First-principles data

Q: What does PBEsol+DMFT give for rhombohedral RuBi2AlO6 (space group R-3)?
A: The largest long-lived d-shell local moment in the paramagnetic state is 0.894 μ_B and the maximum instantaneous local moment of a d shell is 1.363 μ_B.

Task: estimate the optPBE-vdW result for tetragonal HfTiPt9In (space group I4/mmm) (P = 4 GPa).
Answer: density of states within about 0.4 eV of the Fermi energy 0.434 states/eV per atom

Task: estimate the LAK result for orthorhombic ordered Hf0.2Ti0.8N (space group Immm).
Answer: density of states within about 0.2 eV of the Fermi energy 0.398 states/eV per atom

Task: estimate the r2SCANh result for rhombohedral KYIn2I6 (space group R3).
Answer: calculated electronic band gap 3.4 eV